Simulation summary

Calculations on LiPdSb (space group F-43m) with PBEsol yield a logarithmic mean energy of the phonons that couple of 10.1 meV, a London penetration depth without defects of 34 nm, a coherence length without defects of 887 nm and a product of λ and the phonons' mean square energy of 137 meV².